β-Si3N4(0001) functionalized with 6.0 NH2 and 6.0 NH per square nanometer, reaction N-Zr(NEtMe)3* + NH3 + NH3 → N-Zr(NH2)(NEtMe)2* + HNEtMe + NH3 (co-reactant's ligand exchange; following N-H* + Zr(NEtMe)4 → N-Zr(NEtMe)3* + HNEtMe; the grafted Zr is bonded to one NH and one NH2 of the surface), 1.50 nm² supercell | HSE06-D3(BJ)//r²SCAN+rVV10 (remark: not checked against measurements; includes a rearrangement of the surface) | co-adsorption energy of both molecules before reaction (negative if bound) -0.98 eV
α-cristobalite SiO2(101) with 4.9 single silanols per nm², etch step (*O)SiF3 + HF(g) + H2O(g) → *OH + H2O(g) + SiF4(g) (HF breaking the last Si-O back bond, with H2O as the proton's relay; once the site has reacted with 2 HF), 1.63 nm² cell | rev-vdW-DF2//r²SCAN+rVV10 (remark: not checked against measurements) | co-adsorption energy of both molecules before reaction (negative if bound) -1.29 eV | reaction energy (from the separated reactants to the separated products) -0.14 eV | reaction energy (from the separated reactants to the separated products, at the best site found) -0.23 eV | reaction energy (from the separated reactants to the adsorbed products, before desorption) -0.99 eV | desorption energy of both gaseous products 0.85 eV